First-principles data

| Crystal | Symmetry | Method | Remark | Result |
|---|---|---|---|---|
| YPt3Ga4 | P4/mmm, #123 | r2SCAN | - | states at the Fermi level per eV per atom of its element (Y 4d) 0.70; states at the Fermi level per eV per atom of its element (Pt 5d) 0.27; states at the Fermi level per eV per atom of its element (Ga 4s) 0.062; states at the Fermi level per eV per atom of its element (Ga 4p) 0.35 |
| AuSn2 | Pbca | r2SCAN | - | plasma frequency 3.42 eV; rms Fermi velocity 5.97 ×10⁵ m/s; resistivity times mean free path 26.8 ×10⁻¹⁶ Ω m²; lowest plasma frequency 2.85 eV; highest plasma frequency 3.71 eV; resistivity times mean free path along best axis 23.2 ×10⁻¹⁶ Ω m² |
| Ga3Al5 | Cmmm | r2SCAN | - | states at the Fermi level per eV per atom of its element (Ga 4s) 0.12; states at the Fermi level per eV per atom of its element (Ga 4p) 0.22; states at the Fermi level per eV per atom of its element (Al 3p) 0.22 |
| Mg2MoCo5B2 | P4/mbm | r2SCAN | - | mean Bader basin volume (Mg) 5.0 Å³; mean Bader basin volume (Mo) 15.1 Å³; mean Bader basin volume (Co) 13.5 Å³; mean Bader basin volume (B) 8.5 Å³ |
| Tl2BeBr4 | P21/m, #11 | r²SCAN+rVV10 | - | bulk over shear modulus 2.54; longitudinal sound speed 2.19 km/s; transverse sound speed 1.11 km/s; mean sound speed 1.24 km/s; Debye temperature 120 K; minimum lattice thermal conductivity 0.26 W/(m K) |
| palmierite (K2Pb(SO4)2) | - | r2SCAN | - | mean Bader charge (K) 0.89 e; mean Bader charge (Pb) 1.58 e; mean Bader charge (S) 4.06 e; mean Bader charge (O) -1.43 e |
| Mn2CrGe | F-43m, #216 | r2SCAN | - | mean Bader basin volume (Mn) 13.2 Å³; mean Bader basin volume (Cr) 12.7 Å³; mean Bader basin volume (Ge) 19.4 Å³ |
| Sc5Rh2Ga5 | Immm, #71 | r2SCAN | metallic, and in good metals electrons carry most of the heat | bulk over shear modulus 1.78; longitudinal sound speed 5.56 km/s; transverse sound speed 3.15 km/s; mean sound speed 3.50 km/s; Debye temperature 398 K; minimum lattice thermal conductivity 0.96 W/(m K) |
| ordered CaNi2Ge1.5Si0.5 | P-4m2, #115 | r2SCAN | - | resistivity times mean free path along worst axis 26.2 ×10⁻¹⁶ Ω m² |
| AgTeOF3 | P42/n, #86 | r²SCAN shifted to the HSE06 gap | - | refractive index at long wavelengths 1.81; electronic permittivity 3.28; refractive index at 589 nm 1.84; birefringence at long wavelengths 0.023; birefringence at 589 nm 0.025; Abbe number 34 |
| C28H22N2O18Sm2 | P-1 | r²SCAN+rVV10 | - | hole mass (at 6° from [1−11]) 2.8 m_e; hole mass (at 24° from b) 14 m_e; hole mass (at 27° from [10−1]) 44 m_e |
| UVCl6 | C2/m | r²SCAN+U+rVV10 | - | mean electron effective mass 47.00 electron masses |
| CaYRh4Ge4 | P4/mmm, #123 | r2SCAN | - | mean Bader basin volume (Ca) 13.4 Å³; mean Bader basin volume (Y) 15.5 Å³; mean Bader basin volume (Rh) 19.2 Å³; mean Bader basin volume (Ge) 17.6 Å³ |
| BaAg2Zn | R3m, #160 | r2SCAN | - | quadrupole coupling size (Zn) 21.1 MHz; highest NQR line (Zn) 6.32 MHz |
| ordered Rb1.5Na0.5IrO4 | C2/m, #12 | r²SCAN shifted to the HSE06 gap | - | refractive index at long wavelengths 1.98; electronic permittivity 3.90; refractive index at 589 nm 2.18; birefringence at long wavelengths 0.236; birefringence at 589 nm 0.698; onset of direct absorption at 1 per μm 1.91 eV |
| MgIrCu | Imma, #74 | r2SCAN | - | bulk modulus 156 GPa |